{"formula": "NiAs-type SnAu", "case": "substitutional Si on the Au site (SiAu), site fraction 1/16", "xc": "r2SCAN meta-GGA", "density of states N(E) averaged over approximately EF ± 0.4 eV [states/eV per atom]": 0.347}
{"formula": "VMoSn3Te10", "sg": "Cm", "xc": "HSE06 hybrid DFT", "remark": "doubtful: it includes the strain energy of another functional's geometry", "heat of formation [eV/atom]": -0.16}